Si2H6(ads) → 2 SiH3(ads) on Mo(110) with 7.1 preadsorbed F atoms per nm², cell cross-section 1.12 nm^2 / optB88-vdW//rev-vdW-DF2 (remark: the same calculation in rev-vdW-DF2 missed its lab check on clean surfaces' barriers; the layer rearranges into a higher form than its reference, and a lower one may exist; an adsorbate has partly split; an adsorbed state may be short-lived; it may split as it lands; no saddle, and the path may rise further) / energy of the proposed path's top above the adsorbed reactant 0.28 eV
gaseous Hf(NEtMe)2, name: bis(ethylmethylamido)hafnium / binary-encounter-Bethe (BEB) theory on G0W0 levels//ωB97X-D3(BJ) (remark: not checked against measurements) / electron-impact ionization rate coefficient (Maxwellian electrons, kT = 2 eV) 3.5e-15 m³/s / electron-impact ionization rate coefficient (Maxwellian electrons, kT = 3 eV) 1.5e-14 m³/s / electron-impact ionization rate coefficient (Maxwellian electrons, kT = 5 eV) 6.4e-14 m³/s / electron-impact ionization rate coefficient (Maxwellian electrons, kT = 10 eV) 2.5e-13 m³/s
oxidation of SiH3-GeH3 (cluster model of SiGe) at the Si-Ge bond by CH₃CO₃H in the presence of HF in water, one-step oxidation by 1 molar preassociated etchant with 3 added explicit waters / ωB97M-V/C-PCM//B3LYP-D4 (remark: this method missed its lab check; the change with temperature is unreliable; ωB97M-V's barriers for Ge and SiGe are far above those from measured etch rates) / log10 of the Eyring rate per bond in s⁻¹ (80 °C, 1 mol/L of preassociated etchant) -7.0
amorphous In-Ga-Zn oxide (In:Ga:Zn = 1:4:1), O atom (bonded to 3 Ga and 1 Zn; to 3 Ga without the defect; 3.95 Å from the defect) at an O vacancy holding two H (charge +2; as one H on metal and a hydroxyl; the missing O was bonded to 1 In, 1 Ga and 1 Zn; nearest metals Ga at 2.0 Å, In at 2.2 Å, Zn at 2.2 Å, Ga at 3.2 Å and Ga at 3.8 Å) / HSE06 on r2SCAN geometries (remark: such values missed their lab check; a learned potential made the glass) / quadrupole coupling C_Q of ¹⁷O 3.95 MHz
elementary step SiHCl3* → SiCl3* + H* on NbSi2(10-12) (Si termination) with N(CH3)2 pre-adsorbed at 3.9 per nm², cell cross-section 1.53 nm^2 / RPBE//rev-vdW-DF2 (remark: the surface itself rearranges; the barrier may be too low, as DFT didn't follow the whole path; the reactant is unbound in this method, so this means little) / activation barrier from the adsorbed reactant 1.41 eV
V segregant at the N-terminated Cu(111)/WC-type TaN(0001) coincidence interface, 1 solute per 0.66 nm², 4:3 surface unit cell match, twist angle 30°, TaN strain -0.6% and -0.6% / RPBE (remark: the same calculation in r2SCAN missed its lab check; an idealized interface, with no sites tried inside the TaN; the two sides sheared, so it depends on the coverage; the fracture surfaces are metastable) / Rice-Wang change in the work of separation per solute atom (negative if embrittling) (solute on the TaN fracture surface) -0.31 eV
amorphous HfAl2O5, reaction Hf-O + H2 → Hf-H + H-O of one molecule with one Hf-O bond, at one 2.07 Å bond picked for a low product, with the attacked Hf bonded to 7 O, and the leaving O to 2 Al and 1 Hf at angles of 103° and 104° to the bond / PBE0-D3(BJ) on r2SCAN+rVV10 geometries (remark: not checked against measurements; a learned potential made the glass; the search is unsure in glasses with a metal) / energy of the molecule beside the bond before it reacts (relative to the free gas and the empty glass) 0.44 eV
initially bare β-Si3N4(10-10), after replacing 3.0 N per nm² by 3 Cl each, reaction N(surface) + 3 HCl(g) → 3 Cl(surface) + NH3(g), 1.32 nm² cell / RPBE//r2SCAN+rVV10 (remark: not checked against measurements; a rebuilt layer, which a real surface needn't reach; this coverage is unstable against its neighbours, or a lower structure was missed) / mean reaction energy (from 2.3 per nm² up to this coverage) -3.00 eV
acid hydrolysis of the Sn–O bond in the SnO2 cluster model Sn(OH)2F-OSn(OH)3 by aqueous H3O⁺, with 3 extra water molecules treated explicitly, 1 mol L⁻¹ etchant, via hydrolysis / LC-ωPBE-D3(BJ)/SMD//B3LYP-D4 (remark: this method missed its lab check; the change with temperature is unreliable; the metal has fewer neighbors than in many solids, so may react far more easily than its film; the metal may hold too few waters; ωB97M-V's barriers on metals are below measured ones; forms with a further bridge, which can be much lower, were left out) / log10 of the Eyring rate per bond in s⁻¹ (80 °C, 1 mol/L of etchant) 5.1 / log10 of the Eyring rate per bond in s⁻¹ (160 °C, 1 mol/L of etchant) 6.4
α-cristobalite SiO2(101) with 4.9 NH2 per nm², etch step (*O)3Si(NH2) + H2O(g) → (*O)3Si(OH) + NH3(g) (H2O replacing NH2), supercell cross-section 1.63 nm² / transition-state theory on RPBE//r2SCAN+rVV10 (remark: r2SCAN+rVV10 missed its lab check on barriers; the surface is metastable, as it has a lower form) / log10 of the rate of crossing the barrier in s⁻¹ (from the gas at 1 Torr, per free site, 25 °C) -19.4 / log10 of the rate of crossing the barrier in s⁻¹ (from the gas at 1 Torr, per free site, 250 °C) -10.4 / log10 of the rate of crossing the barrier in s⁻¹ (from the gas at 1 Torr, per free site, 600 °C) -5.5 / log10 of the rate constant of crossing the barrier in s⁻¹ (from the adsorbed state, 25 °C) -11.7
cubic Ag in Fm-3m, K_Ag defect / r2SCAN (remark: not checked against measurements) / solution energy (against bulk K) 1.39 eV
In-Ga-O in the amorphous phase (In:Ga at. ratio 2:1), O atom (neighbours Ga at 1.93 Å (which has 5 O), In at 2.16 Å (5 O), In at 2.20 Å (6 O), In at 2.25 Å (5 O); 2.39 Å from the defect) at an O vacancy holding one H (charge +1; as H on metal; the missing O was bonded to 2 In and 2 Ga; nearest metals Ga at 2.0 Å, In at 2.0 Å, In at 2.2 Å, Ga at 2.5 Å and Ga at 3.7 Å) / HSE06 ΔSCF on r2SCAN geometries (remark: not checked against measurements; a learned potential made the glass; without the cell's charged background, about 0.2 eV higher per unit of positive charge) / core-level O 1s binding-energy shift (relative to its element's mean in the defect-free film) 0.46 eV